Cs7NaTe8 (Cm) by DFT-r2SCAN (remark: doubtful: it includes the strain energy of another functional's geometry) → formation energy referenced to the Pbam phases of NaTe and CsTe 23.05 meV per atom